tetragonal Mo<sub>5</sub>Ta<sub>2</sub>Ti [I4/mmm, no. 139], neutral missing Mo atom (next to 8 Mo), supercell of 32 atoms by r²SCAN+SOC → density of states N(E) averaged over approximately E<sub>F</sub> ± 0.4 eV 0.857 states/eV per atom
MgHfNi4 [F-43m] by HSEsol → density of states N(E) averaged over approximately E<sub>F</sub> ± 0.4 eV 0.471 states/eV per atom
orthorhombic ordered Sn<sub>0.75</sub>Si<sub>0.25</sub>O<sub>2</sub> [Immm, no. 71] by r2SCAN → bulk modulus B<sub>0</sub> 221 GPa
tetragonal PdRh<sub>2</sub>Ti<sub>3</sub>(1 1 0) [P4/mmm, no. 123], 6.1 Å thick layer by r²SCAN+SOC → density of states N(E) averaged over approximately E<sub>F</sub> ± 0.2 eV 1.021 states/eV per atom
Cu3Al4 [R-3m], Sn substituting for Al (next to 6 Al and 6 Cu), 2.78% Sn by r²SCAN+D3(BJ)-ATM → density of states N(E) averaged over approximately E<sub>F</sub> ± 0.4 eV 0.302 states/eV per atom
CsTlO2 [R-3m] by PBEsol → E<sub>f</sub> -1.03 eV/atom
CsRbCdPb [Ama2] by EV93 → electron effective mass 0.18 mₑ
L10 VIr [P4/mmm], Mo substituting for Ir, 1 in 16 by r2SCAN → unit-cell parameter a 2.748 Å, unit cell dimension c 3.637 Å, average bond length at the dopant site (12 nearest neighbors) 2.758 Å, change in average atomic volume 0.679 %
tetragonal Ni<sub>3</sub>Pt<sub>4</sub>Fe [I4/mmm, no. 139] by PBEsol → bulk modulus B<sub>0</sub> 249 GPa
hexagonal InCu<sub>6</sub>Ag [P-6m2, no. 187], neutral missing Cu atom (site 1 of 2), supercell of 24 atoms by HISS → density of states N(E) averaged over approximately E<sub>F</sub> ± 0.4 eV 0.211 states/eV per atom
tetragonal Th<sub>2</sub>NBiO(1 0 0) [I-4m2, no. 119], 6.1 Å thick layer by MACE-MPA-0 (machine-learned potential) → surface energy γ 1.04 J m⁻²
tetragonal Al<sub>2</sub>AgZr<sub>2</sub> [P4/mbm, no. 127], neutral Ag antisite on the Al site, supercell of 40 atoms by HSE06 → density of states N(E) averaged over approximately E<sub>F</sub> ± 0.4 eV 0.382 states/eV per atom
triclinic ZnN<sub>6</sub> [P1, no. 1], P-for-N substitution (site 5 of 8), 1 of 24 replaced by r2SCAN (remark: doubtful: the cell isn't fully relaxed) → energy of substitution 0.65 eV
orthorhombic AlGaPtSc(1 1 0) [Cmc2<sub>1</sub>, no. 36], 11.5 Å thick layer by HSE06 → density of states N(E) averaged over approximately E<sub>F</sub> ± 0.2 eV 0.397 states/eV per atom
PdZrMoSe6 [Cm], sheet, 2 layers by rVV10 → energy of cleavage 0.51 J m⁻²
LiTaCoAl [F-43m], neutral Ta vacancy, 32-atom cell, from the pure elements by r²SCAN+rVV10 → E<sub>f</sub> 2.77 eV